r2SCAN+D3(BJ) predicts that LaZnAl [C2/m] has a density of states within about 0.4 eV of the Fermi energy of 0.489 states/eV per atom.

DFT-HSE06 predicts that Al substituting for Mg (next to 6 Mg and 8 Zn) in Mg5PtZn4 [P4/mmm] (1 in 20) (remark: doubtful) has a density of states within about 0.4 eV of the Fermi energy of 0.255 states/eV per atom.

DFT-r2SCAN predicts that Hf2Ta3Si4 [P21/c] has a density of states within about 0.4 eV of the Fermi energy of 0.319 states/eV per atom.

vdW-DF gives a Fe substitutional on Ni in CoNiAl6 [P-6m2] (1 in 4) a density of states within about 0.4 eV of the Fermi energy of 0.292 states/eV per atom.